- Zn3Hg5Se4Te4 in Cm, P1 order with 58% unlike pairs: DFT-HSE06 (remark: doubtful: it includes the strain energy of another functional's geometry) configurational energy relative to the ordered Cm structure containing 58% unlike pairs 0.009 meV atom⁻¹
- ordered Hg₀.₅Zn₀.₅Se in #8, Cm ordering, 54% unlike pairs: MS1 (remark: doubtful: it includes the strain energy of another functional's geometry) configurational energy relative to the ordered Cm structure containing 58% unlike pairs 8.631 meV atom⁻¹
- Li₃NaO₄Pt in #1, Cm ordering, 54% unlike pairs: DFT-HSE06 (remark: doubtful: it includes the strain energy of another functional's geometry) configurational energy relative to the ordered Cm structure containing 58% unlike pairs 39.74 meV atom⁻¹
- ordered TaSe₀.₇₅S₁.₂₅ in #8, Cm ordering, 50% unlike pairs: PET-MAD-S 1.6 (machine-learned potential) (remark: doubtful: it includes the strain energy of another functional's geometry) configurational energy relative to the ordered Cm structure containing 58% unlike pairs 0.195 meV atom⁻¹